First-principles data

At the r²SCAN level, NbRhGe (space group F$\bar{4}$3m) (T = 600 K) shows a phonon frequency below which 50% of the heat is carried of 105 cm^-1 and a phonon frequency below which 90% of the heat is carried of 183 cm^-1.
According to HSE06 with spin–orbit coupling, holes in SrCaTe2 (space group R-3m) has a 600 K Seebeck coefficient when doped to 1e+18 carriers per cubic centimeter of 543 uV/K, a 600 K Seebeck coefficient when doped to 1e+19 carriers per cubic centimeter of 346 uV/K, a 600 K Seebeck coefficient when doped to 1e+20 carriers per cubic centimeter of 163 uV/K and a 600 K Seebeck coefficient when doped to 1e+21 carriers per cubic centimeter of 50 uV/K.